1. amorphous Si3N4 with 4.3 NH2 and 4.3 NH per nm², carrying the product of Mo(PhEt)2 → Mo(PhEt)* + PhEt, reaction Mo(PhEt)* + H2 → Mo(H2)* + PhEt (with further changes of bonds, with the co-reactant's H-H bond parted), 1.16 nm² periodic slab model: rev-vdW-DF2//r2SCAN+rVV10 (remark: not checked against measurements; its edge-sharing tetrahedra may be unusually reactive; one patch of a glass that a learned potential made; other bonds change too; the precursor's own reaction is doubtful; the slab has a lower form) energy of the adsorbed products relative to the separated reactants 0.29 eV, overall reaction energy, separated reactants to separated products 0.80 eV, desorption energy E_des of the gas-phase product 0.51 eV
2. CH₂CCH₂_ads on molybdenum (111): rev-vdW-DF2 shortest interfacial C–Mo bond, adsorbate C to surface Mo 2.23 Å, longest C–H bond in the adsorbed species 1.11 Å, d_max(C-C) within the adsorbate 1.48 Å
3. interstitial H in amorphous InGaZnO4 of low density (4.75 g/cm³), 168-atom sample no. 7, Fermi level at the conduction band minimum, against ½H2: DD-PBE0 (remark: a learned potential made the glass; the activation energy is too high, to judge by measurements) E_form,min + E_mig (long-range), charge +1 1.20 eV
4. t-ZrO₂ (001) slab in vacuum (P42/nmc, 6 cation layers), 2 adsorbed H₂O per face per 26 Å² surface unit cell, indices based on a 3.6 × 3.6 × 5.2 Å unit cell: r2SCAN+rVV10 (remark: not checked against measurements; the film left that phase as it relaxed, and what it became depends on the search; sensitive to the arrangement of H; the k-mesh can miss a band edge) ionisation energy I (mean of top and bottom faces) 6.64 eV, depth of the conduction band minimum below the vacuum level, averaged over both faces 2.21 eV, computed E_gap (counting any surface states) 4.43 eV
5. AlN in P6₃mc, B_Al at the PSF on the (112̄0) plane, fault vector 1/2[11̄01], defect charge q = 0: PBEsol on r2SCAN geometries (remark: not checked against measurements) segregation energy at the site closest to the fault plane (negative = bound) -0.048 eV, minimum segregation energy among sites near the fault, negative if attractive -0.256 eV
6. e + Sb(OH)₃ → OH + Sb(OH)₂+ + 2e (dissociative ionization, gas phase): PBE0-D3(BJ)//ωB97X-D3(BJ) (remark: not checked against measurements) thermochemical threshold Eth(0 K) 11.15 eV
7. clean NiAl(110) surface, C atom (bonded to 3 H, and to Al and 2 Ni of the surface) of intact adsorbed CH3, surface concentration Γ = 1.08 nm⁻²: RPBE ΔSCF on r2SCAN+rVV10 geometries (remark: not checked against measurements) C 1s BE shift from C with 4 bonded H neighbors in CH₄ vapor (WF of the adsorbate-free surface added) -2.12 eV
8. Ru in place of one Si atom 1.9 Å below the Co/Si-terminated CoSi2(110) surface: BEEF-vdW on rescaled rev-vdW-DF2 geometries (remark: the same calculation in rev-vdW-DF2 missed its lab check on pure metals) formation energy of substitutional Ru on the Si site (referenced to the elemental solids) 0.91 eV, E_segr from a like site at 3.8 Å depth to this site (negative if exothermic) 0.09 eV